Calculated properties

Task: estimate the HSEsol+SOC result for monoclinic Li2SiS3 (space group #9).
Answer: theoretical band gap 4.13 eV

Task: estimate the DFT-PBEsol result for AlBN2 (space group P3m1) (+4.5% shear strain between [11-20] and [1-100]).
Answer: mean distance to the nearest neighbour 1.626 Å, shortest distance from B to its first shell of neighbours 1.517 Å and longest distance from B to its first shell of neighbours 1.517 Å

Q: What does mBJ give for rhombohedral Li4BaSb2 (space group #166)?
A: The mean electron effective mass is 0.47 electron masses.

Q: What does DFT-PBEsol give for trigonal RbLiHfF6 (space group #149) (remark: without LO-TO splitting)?
A: The highest zone-center phonon frequency is 578 cm⁻¹.

Q: What does GW (G₀W₀@r²SCAN) give for tetragonal Sr3CaBr8 (space group #139) (+3% uniaxial deformation along [001], cell otherwise fixed)?
A: The theoretical smallest direct gap is 6.155 eV.

Q: What does DFT-PBEsol give for tetragonal Mo3WO12 (space group #75) (remark: doubtful)?
A: The mean electronic relative permittivity is 8.364 and the long-wavelength refractive index (mean over directions) is 2.892.

Task: estimate the DFT-PBEsol result for orthorhombic FrAuSe (space group #63) (in the FrAuS lattice) (remark: without LO-TO splitting).
Answer: highest zone-center phonon frequency 253 cm⁻¹

Task: estimate the MS-B86bl result for Pt4Au (space group I4/m).
Answer: theoretical band gap 0.00 eV

Q: What does MS2 give for monoclinic CdHg3TeSe3 (space group #8) (remark: doubtful: it includes the strain energy of another functional's geometry)?
A: The energy of mixing from CdHg3Se4 and CdHg3Te4 in the I-42m structure is 4.693 meV/atom.

Task: estimate the DFT-PBEsol result for In2Al3P4Sb (space group R3m).
Answer: formation energy -0.29 eV per atom

Q: What does DFT-PBEsol give for Ti3Ru (space group Fm-3m)?
A: The bulk modulus is 143 GPa.

Task: estimate the HISS result for LiLu2RuO6 (space group P21/c).
Answer: theoretical band gap 3.21 eV